First-principles data

With r²SCAN+rVV10, we obtain for 6-atom Cu cluster on α-cristobalite SiO$_2$(101) with 4.9 Cl per 100 Å² (unreacted with the surface) (remark: this method missed its lab check; the flat form isn't level) an energy of the heaped or upright form less the flat-lying form of -0.72 eV. With rev-vdW-DF2, we obtain for a 4-atom Ni cluster on bare α-Al2O3(0001) (unreacted with the surface) (remark: the same calculation in r2SCAN+rVV10 missed its lab check; the flat form isn't level) an energy of the heaped or upright form less the flat-lying form of 0.27 eV.